hybrid DFT (HSE06) run on O24PrSb7Zr6 in P1 (remark: 4f levels left out) finished: calculated energy gap = 3.78 eV
hybrid DFT (HSE06) run on Li3TlCl6 in R3 finished: calculated energy gap = 3.51 eV
hybrid DFT (HSE06) run on rutile-type O2Zr finished: calculated energy gap = 5.25 eV; vs measured: O2Zr (phase not stated): band gap = 5.8 eV (indirect)
hybrid DFT (HSE06) run on Ag8Ge3Hg4S8TaTe8 in C2 finished: calculated energy gap = 0.00 eV
DFT (r2SCAN) run on Cu2NiSnO4 in P2/m finished: calculated energy gap = 0.94 eV
hybrid DFT (HSE06) run on BF7S in Pnma finished: calculated energy gap = 7.58 eV
hybrid DFT (HSE06) run on triclinic CaGe2O5 finished: calculated energy gap = 4.61 eV
hybrid DFT (HSE06) run on Ir2Sn2Sr3 in Pbcm finished: calculated energy gap = 0.00 eV